First-principles data

We ran r2SCAN+rVV10 on HfO₂:Al (6.25 cat%) in the monoclinic P21/c phase with compensating V_O on 1.56% of sites (clamped to the polar phase's (001) plane at 0% biaxial strain, in its own lowest orientation, one quasi-random Hf30Al2O63 cell) and found that its mean Born effective charge of Al is 3.32 e, its mean Born effective charge of Hf is 5.08 e and its mean Born effective charge of O is -2.52 e.
When La-doped wurtzite Al₀.₈₃Sc₀.₁₇N with La on 4.17% of cation sites (stress-free, one quasi-random Al38Sc8La2N48 cell) is calculated with r2SCAN+rVV10, the mean Born effective charge of Al (perpendicular to c) is 2.60 e, the mean Born effective charge of Al (along c) is 2.71 e, the mean Born effective charge of La (perpendicular to c) is 3.76 e, the mean Born effective charge of La (along c) is 3.92 e, the mean Born effective charge of Sc (perpendicular to c) is 3.06 e and the mean Born effective charge of Sc (along c) is 3.22 e.
When Al- and Ta-codoped o-ZrO₂ (Pca2₁), Al at 6.25% and Ta at 6.25% of the cation sublattice ((001) film at 0% biaxial strain, one quasi-random Zr28Al2Ta2O64 cell) is calculated with r2SCAN+rVV10, the mean Born effective charge of Al is 3.46 e, the mean Born effective charge of Zr is 5.35 e, the mean Born effective charge of Ta is 6.24 e and the mean Born effective charge of O is -2.65 e.
When La-doped wurtzite AlN with La on 16.7% of cation sites ((0001) film at +2% biaxial strain, one quasi-random Al40La8N48 cell) is calculated with r2SCAN+rVV10, the mean Born effective charge of Al (perpendicular to c) is 2.61 e, the mean Born effective charge of Al (along c) is 2.73 e, the mean Born effective charge of La (perpendicular to c) is 3.78 e, the mean Born effective charge of La (along c) is 3.98 e, the mean Born effective charge of N (perpendicular to c) is -2.80 e and the mean Born effective charge of N (along c) is -2.94 e.
When Al–Si co-doped polar o-phase ZrO₂ (Pca2_1) with Al on 12.5% and Si on 6.25% of cation sites, compensated by vacancies on 3.12% of O sites (stress-free, one quasi-random Zr26Al4Si2O62 cell) is calculated with r2SCAN+rVV10 (remark: the polar phase is strongly distorted; the cell is held, and may deform if free), the mean Born effective charge of Al is 3.43 e, the mean Born effective charge of Zr is 5.24 e, the mean Born effective charge of Si is 3.86 e and the mean Born effective charge of O is -2.54 e.
We ran r2SCAN+rVV10 on w-Al₀.₇₅Sc₀.₂₅N with 6.25% Hf and 2.08% compensating vacancies on the cation sublattice ((0001) film at -3% biaxial strain, one quasi-random Al32Sc12Hf3N48 cell) and found that its mean Born effective charge of Al (perpendicular to c) is 2.63 e, its mean Born effective charge of Al (along c) is 2.72 e, its mean Born effective charge of Sc (perpendicular to c) is 3.05 e, its mean Born effective charge of Sc (along c) is 3.27 e, its mean Born effective charge of Hf (perpendicular to c) is 3.68 e and its mean Born effective charge of Hf (along c) is 4.50 e.
We ran r2SCAN+rVV10 on aluminum-doped tetragonal Hf₀.₇₅Zr₀.₂₅O₂ (space group P42/nmc) with Al on 12.5% of its cation sites and compensating vacancies on 3.12% of its O sites (stress-free, one quasi-random Hf21Zr7Al4O62 cell) (remark: the tetragonal cell is distorted, and is tetragonal only on average) and found that its mean Born effective charge of Al is 3.20 e, its mean Born effective charge of Hf is 5.13 e, its mean Born effective charge of Zr is 5.23 e and its mean Born effective charge of O is -2.53 e.
When wurtzite AlN co-doped with Ca (16.7% of cation sites) and Zr (16.7% of cation sites) ((0001) film at -2% biaxial strain, one quasi-random Al32Ca8Zr8N48 cell) is calculated with r2SCAN+rVV10, the mean Born effective charge of Al (perpendicular to c) is 2.62 e, the mean Born effective charge of Al (along c) is 2.73 e, the mean Born effective charge of Ca (perpendicular to c) is 2.21 e, the mean Born effective charge of Ca (along c) is 2.24 e, the mean Born effective charge of Zr (perpendicular to c) is 3.82 e and the mean Born effective charge of Zr (along c) is 3.97 e.
We ran r2SCAN+rVV10 on a monoclinic (P21/c) HfO₂ supercell with 12.5 Al atoms per 100 cation sites and 3.12 compensating vacancies per 100 O sites, with the dopants filling consecutive cation planes stacked along [001] of the polar phase (stress-free, Hf28Al4O62 cell) and found that its mean Born effective charge of Al is 3.26 e, its mean Born effective charge of Hf is 5.03 e and its mean Born effective charge of O is -2.48 e.
We ran r2SCAN+rVV10 on La-doped wurtzite Al₀.₇₅Sc₀.₂₅N with La on 16.7% of cation sites ((0001) film at -1% biaxial strain, one quasi-random Al28Sc12La8N48 cell) and found that its mean Born effective charge of Al (perpendicular to c) is 2.66 e, its mean Born effective charge of Al (along c) is 2.74 e, its mean Born effective charge of La (perpendicular to c) is 3.89 e, its mean Born effective charge of La (along c) is 3.91 e, its mean Born effective charge of Sc (perpendicular to c) is 3.12 e and its mean Born effective charge of Sc (along c) is 3.30 e.
We ran r2SCAN+rVV10 on wurtzite AlN co-doped with Mg (16.7% of cation sites) and Zr (16.7% of cation sites) ((0001) film at +1% biaxial strain, one quasi-random Al32Mg8Zr8N48 cell) and found that its mean Born effective charge of Al (perpendicular to c) is 2.62 e, its mean Born effective charge of Al (along c) is 2.76 e, its mean Born effective charge of Mg (perpendicular to c) is 1.84 e, its mean Born effective charge of Mg (along c) is 2.05 e, its mean Born effective charge of Zr (perpendicular to c) is 3.83 e and its mean Born effective charge of Zr (along c) is 4.26 e.
When wurtzite AlN with Lu on 8.33% of the cation sites ((0001) film at -3% biaxial strain, one quasi-random Al44Lu4N48 cell) is calculated with r2SCAN+rVV10, the mean Born effective charge of Al (perpendicular to c) is 2.55 e, the mean Born effective charge of Al (along c) is 2.68 e, the mean Born effective charge of Lu (perpendicular to c) is 2.87 e, the mean Born effective charge of Lu (along c) is 2.98 e, the mean Born effective charge of N (perpendicular to c) is -2.58 e and the mean Born effective charge of N (along c) is -2.71 e.
We ran r2SCAN+rVV10 on w-AlN with 6.25% Si and 2.08% compensating vacancies on the cation sublattice ((0001) film at -2% biaxial strain, one quasi-random Al44Si3N48 cell) and found that its mean Born effective charge of Al (perpendicular to c) is 2.54 e, its mean Born effective charge of Al (along c) is 2.68 e, its mean Born effective charge of Si (perpendicular to c) is 3.06 e, its mean Born effective charge of Si (along c) is 3.16 e, its mean Born effective charge of N (perpendicular to c) is -2.52 e and its mean Born effective charge of N (along c) is -2.65 e.
When In-doped wurtzite Al₀.₇₅Sc₀.₂₅N with In on 8.33% of cation sites (stress-free, one quasi-random Al32Sc12In4N48 cell) is calculated with r2SCAN+rVV10, the mean Born effective charge of Al (perpendicular to c) is 2.62 e, the mean Born effective charge of Al (along c) is 2.73 e, the mean Born effective charge of In (perpendicular to c) is 2.68 e, the mean Born effective charge of In (along c) is 2.88 e, the mean Born effective charge of Sc (perpendicular to c) is 2.99 e and the mean Born effective charge of Sc (along c) is 3.25 e.
When wurtzite AlN co-doped with Zn (16.7% of cation sites) and Ti (16.7% of cation sites) ((0001) film at 0% biaxial strain, one quasi-random Al32Zn8Ti8N48 cell) is calculated with r2SCAN+rVV10, the mean Born effective charge of Al (perpendicular to c) is 2.67 e, the mean Born effective charge of Al (along c) is 2.81 e, the mean Born effective charge of Zn (perpendicular to c) is 1.84 e, the mean Born effective charge of Zn (along c) is 2.00 e, the mean Born effective charge of Ti (perpendicular to c) is 3.51 e and the mean Born effective charge of Ti (along c) is 3.84 e.
When Sc-doped wurtzite AlN with Sc on 27.1% of cation sites ((0001) film at +1% biaxial strain, one quasi-random Al35Sc13N48 cell) is calculated with r2SCAN+rVV10, the mean Born effective charge of Al (perpendicular to c) is 2.62 e, the mean Born effective charge of Al (along c) is 2.76 e, the mean Born effective charge of Sc (perpendicular to c) is 2.97 e, the mean Born effective charge of Sc (along c) is 3.26 e, the mean Born effective charge of N (perpendicular to c) is -2.72 e and the mean Born effective charge of N (along c) is -2.90 e.
When Nd-doped wurtzite AlN with Nd on 33.3% of cation sites (stress-free, one quasi-random Al32Nd16N48 cell) is calculated with r2SCAN+rVV10, the mean Born effective charge of Al (perpendicular to c) is 2.65 e, the mean Born effective charge of Al (along c) is 2.75 e, the mean Born effective charge of Nd (perpendicular to c) is 3.49 e, the mean Born effective charge of Nd (along c) is 3.57 e, the mean Born effective charge of N (perpendicular to c) is -2.93 e and the mean Born effective charge of N (along c) is -3.02 e.
When Al–Y co-doped polar o-phase ZrO₂ (Pca2_1) with Al on 6.25% and Y on 6.25% of cation sites, compensated by vacancies on 3.12% of O sites (stress-free, one quasi-random Zr28Al2Y2O62 cell) is calculated with r2SCAN+rVV10 (remark: a more distorted form of the stress-free polar phase is lower), the mean Born effective charge of Al is 3.29 e, the mean Born effective charge of Zr is 5.28 e, the mean Born effective charge of Y is 4.01 e and the mean Born effective charge of O is -2.62 e.
When tetragonal (P42/nmc) Hf0.5Zr0.5O2 with Al on 6.25% of the cation sites, Si on 3.12% of the cation sites and compensating vacancies on 1.56% of the O sites (stress-free, one quasi-random Zr15Hf14Al2SiO63 cell) is calculated with r2SCAN+rVV10 (remark: the tetragonal cell is distorted, and is tetragonal only on average), the mean Born effective charge of Al is 3.26 e, the mean Born effective charge of Hf is 5.19 e, the mean Born effective charge of Zr is 5.29 e, the mean Born effective charge of Si is 3.51 e and the mean Born effective charge of O is -2.57 e.
We ran r2SCAN+rVV10 on tetragonal P42/nmc HfO₂ with Al and Ta substituting 3.12% and 3.12% of the cations, respectively (stress-free, one quasi-random Hf30AlTaO64 cell) (remark: the tetragonal cell is distorted, and is tetragonal only on average; the cell is held, and may deform if free) and found that its mean Born effective charge of Al is 3.24 e, its mean Born effective charge of Hf is 5.22 e, its mean Born effective charge of Ta is 6.24 e and its mean Born effective charge of O is -2.59 e.
We ran r2SCAN+rVV10 on La-doped wurtzite Al₀.₇₅Sc₀.₂₅N with La on 16.7% of cation sites (stress-free, one quasi-random Al28Sc12La8N48 cell) and found that its mean Born effective charge of Al (perpendicular to c) is 2.66 e, its mean Born effective charge of Al (along c) is 2.74 e, its mean Born effective charge of La (perpendicular to c) is 3.88 e, its mean Born effective charge of La (along c) is 3.88 e, its mean Born effective charge of Sc (perpendicular to c) is 3.10 e and its mean Born effective charge of Sc (along c) is 3.33 e.
We ran r2SCAN+rVV10 on Lu-doped wurtzite AlN with Lu on 16.7% of cation sites ((0001) film at +3% biaxial strain, one quasi-random Al40Lu8N48 cell) and found that its mean Born effective charge of Al (perpendicular to c) is 2.59 e, its mean Born effective charge of Al (along c) is 2.77 e, its mean Born effective charge of Lu (perpendicular to c) is 2.81 e, its mean Born effective charge of Lu (along c) is 3.32 e, its mean Born effective charge of N (perpendicular to c) is -2.63 e and its mean Born effective charge of N (along c) is -2.86 e.
We ran r2SCAN+rVV10 on wurtzite AlN with Be on 8.33% of the cation sites and Sn on 8.33% of the cation sites (stress-free, one quasi-random Al40Be4Sn4N48 cell) and found that its mean Born effective charge of Al (perpendicular to c) is 2.54 e, its mean Born effective charge of Al (along c) is 2.71 e, its mean Born effective charge of Be (perpendicular to c) is 1.82 e, its mean Born effective charge of Be (along c) is 1.88 e, its mean Born effective charge of Sn (perpendicular to c) is 3.19 e and its mean Born effective charge of Sn (along c) is 3.43 e.
We ran r2SCAN+rVV10 on Al- and Ta-codoped o-HfO₂ (Pca2₁), Al at 6.25% and Ta at 6.25% of the cation sublattice ((001) film at -2% biaxial strain, one quasi-random Hf28Al2Ta2O64 cell) and found that its mean Born effective charge of Al is 3.42 e, its mean Born effective charge of Hf is 5.20 e, its mean Born effective charge of Ta is 6.11 e and its mean Born effective charge of O is -2.57 e.
When wurtzite AlN with Sb on 16.7% of the cation sites (stress-free, one quasi-random Al40Sb8N48 cell) is calculated with r2SCAN+rVV10, the mean Born effective charge of Al (perpendicular to c) is 2.72 e, the mean Born effective charge of Al (along c) is 2.82 e, the mean Born effective charge of Sb (perpendicular to c) is 3.09 e, the mean Born effective charge of Sb (along c) is 3.49 e, the mean Born effective charge of N (perpendicular to c) is -2.78 e and the mean Born effective charge of N (along c) is -2.93 e.
When wurtzite AlN with Ca on 12.5% of the cation sites and compensating vacancies on 4.17% of the N sites (stress-free, one quasi-random Al42Ca6N46 cell) is calculated with r2SCAN+rVV10, the mean Born effective charge of Al (perpendicular to c) is 2.52 e, the mean Born effective charge of Al (along c) is 2.67 e, the mean Born effective charge of Ca (perpendicular to c) is 2.28 e, the mean Born effective charge of Ca (along c) is 2.41 e, the mean Born effective charge of N (perpendicular to c) is -2.60 e and the mean Born effective charge of N (along c) is -2.75 e.
We ran r2SCAN+rVV10 on wurtzite AlN with Mg on 25% of the cation sites and Ta on 12.5% of the cation sites ((0001) film at +3% biaxial strain, one quasi-random Al30Mg12Ta6N48 cell) and found that its mean Born effective charge of Al (perpendicular to c) is 2.65 e, its mean Born effective charge of Al (along c) is 2.82 e, its mean Born effective charge of Ta (perpendicular to c) is 3.74 e, its mean Born effective charge of Ta (along c) is 4.74 e, its mean Born effective charge of Mg (perpendicular to c) is 1.82 e and its mean Born effective charge of Mg (along c) is 2.06 e.
When wurtzite Al0.75Sc0.25N with Zn on 4.17% of the cation sites and O on 4.17% of the anion sites (stress-free, one quasi-random Al34Sc12Zn2N46O2 cell) is calculated with r2SCAN+rVV10, the mean Born effective charge of Al (perpendicular to c) is 2.61 e, the mean Born effective charge of Al (along c) is 2.71 e, the mean Born effective charge of Sc (perpendicular to c) is 3.04 e, the mean Born effective charge of Sc (along c) is 3.26 e, the mean Born effective charge of Zn (perpendicular to c) is 1.80 e and the mean Born effective charge of Zn (along c) is 2.07 e.
We ran r2SCAN+rVV10 on wurtzite AlN co-doped with Ca (8.33% of cation sites) and Zr (8.33% of cation sites) ((0001) film at 0% biaxial strain, one quasi-random Al40Ca4Zr4N48 cell) and found that its mean Born effective charge of Al (perpendicular to c) is 2.58 e, its mean Born effective charge of Al (along c) is 2.72 e, its mean Born effective charge of Ca (perpendicular to c) is 2.16 e, its mean Born effective charge of Ca (along c) is 2.34 e, its mean Born effective charge of Zr (perpendicular to c) is 3.84 e and its mean Born effective charge of Zr (along c) is 4.22 e.
When wurtzite Al0.67Sc0.33N with O on 12.5% of the anion sites and compensating vacancies on 4.17% of the cation sites (stress-free, one quasi-random Al30Sc16N42O6 cell) is calculated with r2SCAN+rVV10, the mean Born effective charge of Al (perpendicular to c) is 2.62 e, the mean Born effective charge of Al (along c) is 2.72 e, the mean Born effective charge of Sc (perpendicular to c) is 3.07 e, the mean Born effective charge of Sc (along c) is 3.32 e, the mean Born effective charge of N (perpendicular to c) is -2.74 e and the mean Born effective charge of N (along c) is -2.82 e.
When Ga-doped wurtzite Al₀.₇₅Sc₀.₂₅N with Ga on 8.33% of cation sites (stress-free, one quasi-random Al32Sc12Ga4N48 cell) is calculated with r2SCAN+rVV10, the mean Born effective charge of Al (perpendicular to c) is 2.61 e, the mean Born effective charge of Al (along c) is 2.73 e, the mean Born effective charge of Ga (perpendicular to c) is 2.65 e, the mean Born effective charge of Ga (along c) is 2.76 e, the mean Born effective charge of Sc (perpendicular to c) is 2.99 e and the mean Born effective charge of Sc (along c) is 3.25 e.
When polar orthorhombic (Pca21) ZrO2 with Al on 6.25% of the cation sites and W on 3.12% of the cation sites (stress-free, one quasi-random Zr29Al2WO64 cell) is calculated with r2SCAN+rVV10, the mean Born effective charge of Al is 3.47 e, the mean Born effective charge of Zr is 5.36 e, the mean Born effective charge of W is 6.90 e and the mean Born effective charge of O is -2.64 e.